First-principles data

C13H10N2O3 (space group P-1) / r2SCAN+rVV10 / mean Bader charge (C): 0.36 e / mean Bader charge (H): 0.15 e / mean Bader charge (O): -1.18 e / mean Bader charge (N): -1.30 e